With r2SCAN+rVV10, we obtain for the reaction Ge-Se + NH3 → Ge-NH2 + H-Se of one molecule with one Ge-Se bond in non-crystalline GeSe₂ (at one typical 2.35 Å bond of the attacked GeSe4 unit, leaving Se shared by 2 Ge with a bond angle of 107°, product-state values) (remark: a learned potential made the glass) a distance from the attacked Ge to the leaving Se of 3.56 Å, a distance from the attacked Ge to the molecule's N of 1.86 Å, a distance from the molecule's N to the transferred H of 3.69 Å and a distance from the leaving Se to the transferred H of 1.55 Å.